Calculated properties

Compound	Method	Remark	Result
Ba0.5Sr0.5TiO3/SrHf0.5Sn0.5O3 on LaScO3(001)	a dielectric-dependent hybrid+SOC	-	barrier height for holes going from Ba0.5Sr0.5TiO3 to SrHf0.5Sn0.5O3 1.099 eV; calculated energy gap of Ba0.5Sr0.5TiO3 3.129 eV; calculated energy gap of SrHf0.5Sn0.5O3 6.797 eV
β-In0.5Al0.5GaO3/β-Ga2O3 interface, pseudomorphic on β-In0.5Al0.5GaO3(010)	a dielectric-dependent hybrid+SOC	this method failed a lab check: barrier for holes	barrier height for holes going from β-In0.5Al0.5GaO3 to β-Ga2O3 0.131 eV
AgNbO3/Ba0.5Ca0.5TiO3 on SrTiO3(001)	a dielectric-dependent hybrid+SOC	-	barrier height for holes going from AgNbO3 to Ba0.5Ca0.5TiO3 0.651 eV; calculated energy gap of AgNbO3 2.178 eV; calculated energy gap of Ba0.5Ca0.5TiO3 3.390 eV
ZnSe0.625Te0.375/In0.5625Al0.4375As0.875P0.125 on InP(110)	HSE06+SOC	-	barrier height for holes going from ZnSe0.625Te0.375 to In0.5625Al0.4375As0.875P0.125 -0.195 eV; calculated energy gap of ZnSe0.625Te0.375 1.740 eV; calculated energy gap of In0.5625Al0.4375As0.875P0.125 1.394 eV